H interstitial near the amorphous Y2O3/amorphous SiO2 interface, a-Y2O3, 5.6 Å from interface 2, bonding 1 O + 1 Y (charge +1) / 4 Y (charge -2) by TASK (remark: one site in one model; a metastable level in HSE06; the H stays a proton, with its electrons on the stack's own atoms; the same calculation in HSE06 missed its lab check) -> (+1/0) charge transition level above the VBM of amorphous Y2O3 3.40 eV